DFT results

We ran r²SCAN on TcSn15Ge31Si16S (P1, no. 1) and found that its incompressibility is 67 GPa.

We ran HSE06 on PbO2 (Pa-3) and found that its calculated Eg (direct) is 2.24 eV.